DFT results

PBEsol ΔSCF on r2SCAN+rVV10 geometries predicts that a surface Zr atom (bonded to 6 O, and to Cl of the adsorbate; 1.3 Å below the adsorbate-free surface's top heavy atom; one of 3 alike) beside reacted SOCl2 (split into ClOS (on O and Zr) and Cl (on Zr)) on bare (-111) surface of monoclinic ZrO2 (adsorption density 0.75 nm⁻²) (remark: its lab check passed, but had no case like this; other products may be lower; less sure for a transition metal in a compound) has an EB(Zr 3d5/2) − EB(substrate Zr 3d5/2) of 0.06 eV.